Simulation summary

With rev-vdW-DF2//r2SCAN+rVV10, we obtain for tetrakis(dimethylamido)hafnium adsorbed on a full inhibitor layer of trimethoxy(propyl)silane (bound by Si(nPr)(OMe)3 → SiC6H15O3* + ½ H2; 1.8 per nm²), less one molecule per cell, on clean Pt(111) (slab cell with a surface area of 1.67 nm²) (remark: not checked against measurements) a molecular adsorption energy (negative if bound) of -2.73 eV.
Calculations on the reaction SiH3CH3* → SiH2CH3* + H* on Co/Si-terminated CoSi(100) with optB88-vdW//rev-vdW-DF2 (remark: the same calculation in rev-vdW-DF2 missed its lab check; it probably has a faster way to split) yield an activation barrier from the adsorbed reactant of 0.23 eV and an energy of the transition state relative to the gas-phase reactant of -0.88 eV.
With HSE06 on r2SCAN geometries, we obtain for an O atom (bonded to 3 Ga at 1.85 to 2.06 Å) in amorphous Ga₂O₃ (defect-free quenched configuration #1) (remark: such values missed their lab check; a learned potential made the glass) a quadrupole coupling C_Q of ¹⁷O of 5.31 MHz.
Calculations on gaseous AsFCl (name: chlorofluoroarsenic) with ωB97M-V//ωB97X-D3(BJ) yield a change in the cation's energy on relaxing from the neutral's geometry of -0.17 eV and a change in the anion's energy on relaxing from the neutral's geometry of -0.22 eV.
Calculations on the reaction CHO2* → H* + CO2 at a full inhibitor layer of HCOOH (bound by HCOOH → CHO2* + ½ H2; 5.6 per nm²) on bare TiN(100) (1.78 nm² cell) with transition-state theory on rev-vdW-DF2//r2SCAN+rVV10 (remark: r2SCAN+rVV10 missed its lab check on layers' densities and losses; a higher saddle may lie on the way) yield a Arrhenius activation energy of the forward reaction (250 °C) of 1.96 eV, a log10 of the rate constant of the forward reaction in s⁻¹ (250 °C) of -4.6 and a log10 of the reverse rate constant in s⁻¹ (250 °C) of 12.4.
Calculations on an inhibitor layer of HCOOH (bound by HCOOH + OH* → CHO2* + H2O) on methyl-functionalized amorphous SiO₂ (model of SiOCH) with 2.8 Si-CH₃/nm² and 1.4 OH/nm² (slab cell with a surface area of 1.45 nm²) with ωB97M-V//r2SCAN+rVV10 (remark: r2SCAN+rVV10 missed its lab check on layers' densities and losses; another form might fill its gaps; one patch of a glass that a learned potential made; the full layer is unfavourable at 200 °C and 100 Pa; the slab may have a lower form) yield a reaction energy per added molecule (from 0.7 to 1.4 per nm²) of 0.47 eV.
With rev-vdW-DF2, we obtain for the reaction H2* → 2 H* on Rh(111) precovered with 3.0 CH2CHCH2 per nm² (1.01 nm² cell) (remark: not checked against measurements; an adsorbed state may be short-lived; it may split as it lands) a reaction energy (each species adsorbed separately) of -0.70 eV.
With HSE06 on r2SCAN geometries, we obtain for an In atom (bonded to 6 O at 2.16 to 2.26 Å) in amorphous 2:1:1 indium-gallium-zinc oxide (defect-free quenched configuration #2) (remark: such values missed their lab check, which had only other elements; a learned potential made the glass) a quadrupole coupling C_Q of ¹¹⁵In of 79 MHz.
Calculations on the reaction Si-O + NH3 → Si-NH2 + H-O of one molecule with one Si-O bond in porous organosilicate glass (SiCOH) with a CH3:Si ratio of 2:3 (Si₂₇C₁₈O₄₅H₅₄ model) (one site selected for low final-state energy, d(Si–O) = 1.63 Å, ∠Si–O–Si = 138°, attacked Si with 3 O and 1 C neighbors, leaving O with 2 Si) with PBE0-D3(BJ) on r2SCAN+rVV10 geometries (remark: not checked against measurements; the glass is a bond-switching model) yield an energy of the molecule beside the bond before it reacts (relative to the free gas and the empty glass) of -0.35 eV.
With transition-state theory on rev-vdW-DF2//r2SCAN+rVV10, we obtain for pentakis(dimethylamido)tantalum adsorbed on a full inhibitor layer of butanethiol (bound by BuSH → C4H9S* + ½ H2; 5.7 per nm²) on bare Ru(0001) (1.57 nm² cell, gas at 10 Pa) (remark: not checked against measurements; with estimated vibrations) a log10 of the equilibrium fractional coverage by the intact molecule, ignoring reactions (250 °C) of -11.2.
With HSE06 ΔSCF, we obtain for a Ga atom (bonded to 1 H at 1.76 Å and 4 N at 1.99 to 2.03 Å; bonded to the added H; 1.6 Å into the GaN from the interface at the N face (000-1) of GaN) at interstitial H (charge -1; 2.2 Å into the GaN from the interface at the N face (000-1) of GaN) in a stack of Al2O3 on GaN(0001) (remark: atoms' shifts narrowly missed their lab check; one small model of the interface; the glass has partly ordered) a core-level Ga 2p binding-energy shift (relative to the same atom without the defect) of -0.77 eV.
Calculations on non-polar orthorhombic (Pbcn) HfO2 with Mo on 6.25% of the cation sites and compensating vacancies on 3.12% of the cation sites (stress-free, one quasi-random Hf29Mo2O64 cell) with PBEsol (remark: not checked against measurements) yield a shortest edge of the pseudocubic cell of 4.947 Å, a middle edge of the pseudocubic cell of 5.132 Å and a longest edge of the pseudocubic cell of 5.594 Å.
With r2SCAN-D4//ωB97X-D3(BJ), we obtain for the gas-phase dissociation Hacnac → CH3NHC(CH3)CHCO + CH3 (parent molecule: 4-methylamino-3-penten-2-one) (remark: not checked against measurements) a bond dissociation energy at 0 K of 3.39 eV.
Calculations on the reaction of HF with GeHF(GeH₃)₂ in water to give GeHF₂(GeH₃) and GeH₄ (1 molar in pure water, molecules treated as undissociated, explicit solvent omitted) with r2SCAN-D4/SMD//B3LYP-D4 (remark: checked against only a few measurements; the continuum hydrates HF too weakly) yield a Gibbs energy of reaction at 25 °C of -42.4 kJ/mol.
Calculations on a rutile cell of 16 TiO₂ formula units with 2 Ti replaced with Al and 1 O atom removed (lowest arrangement found, (100) film at -2% biaxial strain, space group Cm, the ideal rutile cell's axes, single domain at 0 K and fixed strain) with LDA (remark: the same calculation in r2SCAN+rVV10 missed its lab check; the rutile cell can't hold a distortion that may lower it; undoped rutile TiO2 comes out much too soft) yield a lowest principal static permittivity of 49.4, a middle principal static permittivity of 80.5 and a highest principal static permittivity of 154.
Calculations on scission of a ring bond in cyclo[C(CHC)CCCHCH]*, yielding CCHCHC(C)CHC*, on Ir(111) with rev-vdW-DF2 (remark: not checked against measurements) yield a reaction energy (each species adsorbed separately) of -0.96 eV.